Calculations on the Au–Na complex (Au<sub>Si</sub>–Na<sub>i</sub>) in Si-I (charge -1, spin 1/2, about C1 symmetry, nucleus: Na with 9 Si at 2.52 to 2.78 Å and 1 Au at 2.57 Å, part of the defect, 2.77 Å from the atom with the most spin) with hybrid DFT (HSE06) yield a C<sub>Q</sub>(²³Na) of -3.29 MHz, an electric field gradient asymmetry parameter of 0.26, an atomic spin population (Voronoi partitioning) of 0.014 electrons and a p-orbital spin population in the atom's PAW sphere of 0.001 electrons.